Calculated properties

beta-Ga₂O₃, silicon replacing gallium next to titanium replacing gallium, charge state +1, occupying a 4-coordinated and a 6-coordinated Ga site, Cs point symmetry by DFT-r2SCAN -> average distance between the defect Si atom and 4 neighboring O atoms 1.650 Å, total spin magnetic moment 1 Bohr magnetons
quartz-type GeO₂, silicon replacing germanium, q = 0, point group C2 by HSE06 at r2SCAN's lattice -> average distance between the defect Si atom and 4 neighboring O atoms 1.622 Å